formula  symmetry  theory  result
Mg6RhAg  I4/mmm  PET-OMat-S (machine-learned potential)  isotropic shear modulus μ (Hill approximation) 26.09 GPa; Hill Young's modulus E_H 66.91 GPa; elastic stiffness constant C11 98.86 GPa; elastic stiffness constant C12 19.88 GPa; elastic stiffness constant C13 44.17 GPa; elastic stiffness constant C33 54.86 GPa
Ti2AgAl3  P3m1  HSE12s  calculated band gap E_g 0.00 eV